## BiY₆O₁₂ in R3̄
r2SCAN+SOC results
D(E) averaged from about 0.4 eV below to about 0.4 eV above E_F: 0.585 states/eV per atom

## CoSrSi₆ in P4/mmm, using the SrCoAl₆ cell parameters
r2SCAN+rVV10 results
remark: doubtful: a control may not isolate what it is meant to, or may not be quite as described
D(E) averaged from about 0.2 eV below to about 0.2 eV above E_F: 0.284 states/eV per atom

## AlRbSi in P6₃/mmc
r2SCAN meta-GGA results
remark: without LO-TO splitting
top zone-centre optical mode: 441 cm-1

## SrAuGa3 in I4mm
SCAN results
cell volume per atom: 20.8 Å³ per atom

## AlMgY₂ in P4/mmm
HSE12s results
cell volume per atom: 25.4 Å³ per atom

## Sc₃YO₈ in Cm
TM results
electron effective mass: 1.51 mₑ

## Pt₅W in P6̄2m, at 6 gigapascals
r2SCAN+SOC results
cell volume per atom: 15.0 Å³ per atom

## CuCoHf₂ in Fm3̄m
r2SCAN+rVV10 results
formation energy from the elements: -0.18 eV per atom

## AlGa₂Sb₃ in Cmc2₁
r2SCAN meta-GGA results
remark: without LO-TO splitting
top zone-centre optical mode: 310 cm-1

## NiFe₂V in R3̄m, using the MnFe₂Ni cell parameters
optB86b-vdW results
calculated energy band gap: 0.00 eV

## IrRuSrO₆ in P312
DFT (PBEsol) results
net magnetic moment μ: 0.11 μB/atom

## LiNbO3-type MgTiO3 in R3c, -1% biaxial strain in the (10-10) plane
r2SCAN+D3(BJ) results
mean electronic dielectric constant ε_∞: 4.725
zero-frequency electronic refractive index (directional average): 2.174
measured: unstrained MgTiO3 (geikielite (hexagonal), R-3): refractive index 2.19 (mean index)

## GaPtHf in P6₃/mmc
HISS+SOC results
remark: doubtful: it relaxed to a cell whose proportions differ from the given one's by over 8%
calculated energy band gap: 0.00 eV

## In₂Sc₂YN₅ in R3̄m
PET-OMAD-S+D3(BJ) (machine-learned potential) results
Voigt–Reuss–Hill shear modulus: 108.0 GPa
Young's modulus (Voigt–Reuss–Hill average): 272.4 GPa
C11: 360.6 GPa
C12: 117.7 GPa
C13: 104.5 GPa
C33: 335.7 GPa

## BiZnHf in I4/mmm, using the TiZnBi cell parameters
optB88-vdW results
D(E) averaged from about 0.2 eV below to about 0.2 eV above E_F: 0.428 states/eV per atom

## Li₂GeSSe₂ in Cmc2₁
PET-OMat-S (machine-learned potential) results
formation energy from the elements: -0.82 eV per atom